When AgRh(SO4)2 (C2/m) is calculated with r²SCAN+rVV10, the bulk modulus is 66 GPa.

We ran DFT-r2SCAN on Nb4CrSi3 (I4/mcm) and found that its bulk modulus is 187 GPa.

When Be2Si2AsP3 (C2) is calculated with r²SCAN+rVV10, the bulk modulus is 97 GPa.

We ran DFT-r2SCAN on Sc2OSe2 (C2/m) and found that its bulk modulus is 67 GPa.